Computed values

| Formula | System | Theory | Remark | Lower bound on log10(r_uptake on Cu(111) / r_uptake on SiO₂) at 150 °C | Lower bound on log10(r_uptake on Cu(111) / r_uptake on SiO₂) at 250 °C | Lower bound on log10(r_uptake on Cu(111) / r_uptake on SiO₂) at 350 °C | Maximum log10 ratio of uptake rates, Cu(111) over SiO₂, at 150 °C (upper bound) | Maximum log10 ratio of uptake rates, Cu(111) over SiO₂, at 250 °C (upper bound) | Maximum log10 ratio of uptake rates, Cu(111) over SiO₂, at 350 °C (upper bound) |
|---|---|---|---|---|---|---|---|---|---|
| bare Cu(111) surface relative to amorphous SiO₂ with 4.1 OH nm⁻² | initial uptake of methoxo(methyl)bis(methylcyclopentadienyl)hafnium after the inhibitor acetylacetone (enol) (100 Pa; a full layer wherever it stays), partial pressure of the precursor: 10 Pa | transition-state theory on rev-vdW-DF2//r²SCAN+rVV10 (no better than guessing on published processes) | this method missed its lab check on sticking probabilities; first steps on ideal surfaces, not a film's selectivity; one patch of a glass that a learned potential made; the limits are for a further step that takes 1 s or no time; the reference surface relaxed to a lower form; the slab has a lower form; this approach missed its lab check on selectivity; uptake on Cu(111) may be too low | -11.7 | -10.0 | -8.3 | -3.4 | -3.3 | -2.7 |